First-principles data

Formula, System, Functional, Remark, Result
"2×1-reconstructed Si(001) with unrebonded SB steps, otherwise H-terminated", "reaction SiH2Cl2(g) → SiH2Cl* + Cl* (dissociative adsorption) at two neighbouring atoms of a step's edge (bare Si and bare Si), 4.73 nm² cell", transition-state theory on r²SCAN+rVV10, this method missed its lab check on barriers; a spin crossing wasn't calculated, "log k (base 10, s⁻¹) referenced to the adsorbed state, T = 800 °C 10.5; log k (base 10, s⁻¹) referenced to the adsorbed state, T = 1000 °C 10.7"
α-cristobalite SiO2(101) with 4.9 single silanols per nm², "reaction O-Ru(EtCp)* + H2O → O-Ru(OH)* + EtCpH (co-reactant's ligand exchange; following O-H* + Ru(EtCp)(dmpd) → O-Ru(EtCp)* + Hdmpd; the grafted Ru is bonded to one O and one OH of the surface; dmpd = 2,4-dimethylpentadienyl), 1.63 nm² cell", transition-state theory on r²SCAN+rVV10, this method missed its lab check on barriers; a lower path may exist; a spin crossing wasn't calculated; the products lie above the transition state, "log k (base 10, s⁻¹) referenced to the adsorbed state, T = 400 °C 5.4"
"Si0.5Ge0.5(100)-(2×1), with one H on each dimer atom", "etch step (*Ge)(*GeH)(*Si)SiF + HF(g) + H2O(g) → (*Ge)(*GeH)SiF2 + *SiH + H2O(g) (HF breaking the Si-Si back bond, with H2O as the proton's relay), at the Si that starts bonded to F at 1.61, Si at 2.36, Ge at 2.40 and Ge at 2.46 Å, whose 2.36 Å bond breaks, 1.22 nm² cell", transition-state theory on RPBE//r²SCAN+rVV10, r2SCAN+rVV10 missed its lab check on barriers; one random arrangement of the alloy, decadic logarithm of the barrier-crossing rate constant in s⁻¹ from the adsorbed state at 25 °C -13.1; decadic logarithm of the barrier-crossing rate constant in s⁻¹ from the adsorbed state at 250 °C -2.8